DFT results

r2SCAN+rVV10 predicts that Ba₃SeTe₂ in Immm, No. 71 has a Pugh ratio (K/G) of 1.73, a longitudinal wave velocity of 3.48 km s⁻¹, a speed of sound (transverse waves) of 1.99 km s⁻¹, an average acoustic velocity of 2.21 km s⁻¹, a Debye temperature θD of 191 K and a κph,min of 0.35 W/(m K). DFT-r2SCAN predicts that uranium dinitride (UN₂) in Fm3̄m, No. 225 has a Pugh ratio (K/G) of 2.64, a longitudinal wave velocity of 5.79 km s⁻¹, a speed of sound (transverse waves) of 2.91 km s⁻¹, an average acoustic velocity of 3.26 km s⁻¹, a Debye temperature θD of 422 K and a κph,min of 1.2 W/(m K). DFT-r2SCAN gives Ca₂LaPdPt₂Sn₃ in Amm2, No. 38 (remark: metallic, and in good metals electrons carry most of the heat) a Pugh ratio (K/G) of 2.23, a longitudinal wave velocity of 4.01 km s⁻¹, a speed of sound (transverse waves) of 2.12 km s⁻¹, an average acoustic velocity of 2.37 km s⁻¹, a Debye temperature θD of 249 K and a κph,min of 0.57 W/(m K). r2SCAN+rVV10 gives AsBaBiCdSr in Cmc2₁, No. 36 a Pugh ratio (K/G) of 1.74, a longitudinal wave velocity of 3.26 km s⁻¹, a speed of sound (transverse waves) of 1.86 km s⁻¹, an average acoustic velocity of 2.07 km s⁻¹, a Debye temperature θD of 191 K and a κph,min of 0.37 W/(m K). DFT-r2SCAN predicts that Sc3AuAl3Sn2 in P-62m (remark: metallic, and in good metals electrons carry most of the heat) has a Pugh ratio (K/G) of 2.23, a longitudinal wave velocity of 4.85 km s⁻¹, a speed of sound (transverse waves) of 2.57 km s⁻¹, an average acoustic velocity of 2.87 km s⁻¹, a Debye temperature θD of 315 K and a κph,min of 0.75 W/(m K). r2SCAN+rVV10 gives C₁₂H₁₂F₁₂ in P1̄, No. 2 a Pugh ratio (K/G) of 2.22, a longitudinal wave velocity of 3.29 km s⁻¹, a speed of sound (transverse waves) of 1.74 km s⁻¹, an average acoustic velocity of 1.95 km s⁻¹, a Debye temperature θD of 278 K and a κph,min of 0.87 W/(m K). DFT-r2SCAN gives La₂RuSn₄ in Amm2, No. 38 (remark: metallic, and in good metals electrons carry most of the heat) a Pugh ratio (K/G) of 2.39, a longitudinal wave velocity of 3.78 km s⁻¹, a speed of sound (transverse waves) of 1.96 km s⁻¹, an average acoustic velocity of 2.19 km s⁻¹, a Debye temperature θD of 218 K and a κph,min of 0.48 W/(m K). DFT-r2SCAN predicts that GaLa₃O in P4/mmm, No. 123 (remark: metallic, and in good metals electrons carry most of the heat) has a Pugh ratio (K/G) of 2.72, a longitudinal wave velocity of 3.52 km s⁻¹, a speed of sound (transverse waves) of 1.75 km s⁻¹, an average acoustic velocity of 1.96 km s⁻¹, a Debye temperature θD of 202 K and a κph,min of 0.46 W/(m K).